First-principles data

With full matrix elements in PBEsol, on HSE06's bands, we obtain for BeTe$_{2}$Zn (P$\bar{4}$m2) a hole mobility calculated with full matrix elements of 280 cm2/V·s.

Calculations on AgLuTe$_{2}$ (P3m1) (carriers: holes) with full matrix elements in PBEsol, on HSE06's bands yield a hole mobility calculated with full matrix elements of 180 cm2/V·s.

With full matrix elements in PBEsol, on HSE06's bands, we obtain for MgP$_{2}$Sn (I$\bar{4}$2d) a hole mobility calculated with full matrix elements of 140 cm2/V·s.

Calculations on niningerite (magnesium monosulfide) (carriers: holes) with full matrix elements in PBEsol, on HSE06's bands yield a hole mobility calculated with full matrix elements of 18 cm2/V·s.

Calculations on chalcopyrite-type LiN$_{2}$P with full matrix elements in PBEsol, on HSE06's bands yield a hole mobility calculated with full matrix elements of 52 cm2/V·s.

Calculations on AlGeRe (P4/nmm) (carriers: holes) with full matrix elements in PBEsol, on HSE06's bands yield a hole mobility calculated with full matrix elements of 300 cm2/V·s.

Calculations on Al$_{2}$CS (I$\bar{4}$2d) with full matrix elements in PBEsol, on HSE06's bands yield a hole mobility calculated with full matrix elements of 56 cm2/V·s.

Calculations on AgPN$_2$ (I-42d) with full matrix elements in PBEsol, on HSE06's bands yield a hole mobility calculated with full matrix elements of 51 cm2/V·s.

With full matrix elements in PBEsol, on HSE06's bands, we obtain for RhSbSe (P213) (remark: not converged) a hole mobility calculated with full matrix elements of 400 cm2/V·s.

With full matrix elements in PBEsol, on HSE06's bands, we obtain for Mg2CdSe3 (Cmc21) (carriers: holes) a hole mobility calculated with full matrix elements of 20 cm2/V·s.

Calculations on suredaite (PbS$_{3}$Sn) with full matrix elements in PBEsol, on HSE06's bands yield a hole mobility calculated with full matrix elements of 44 cm2/V·s.

With full matrix elements in PBEsol, on HSE06's bands, we obtain for Ag$_{4}$HfTe$_{4}$ (I$\bar{4}$2m) a hole mobility calculated with full matrix elements of 100 cm2/V·s.

With full matrix elements in PBEsol, on HSE06's bands, we obtain for Al$_{2}$Cu$_{2}$Se$_{3}$Te (C2) a hole mobility calculated with full matrix elements of 150 cm2/V·s.

With full matrix elements in PBEsol, on HSE06's bands, we obtain for hafnium(IV) sulfide (HfS$_{2}$) (P$\bar{3}$m1) (carriers: holes) a hole mobility calculated with full matrix elements of 29 cm2/V·s.

With full matrix elements in PBEsol, on HSE06's bands, we obtain for zinc blende beryllium polonide a hole mobility calculated with full matrix elements of 820 cm2/V·s.

With full matrix elements in PBEsol, on HSE06's bands, we obtain for MgGa2SnN4 (I-42m) a hole mobility calculated with full matrix elements of 57 cm2/V·s.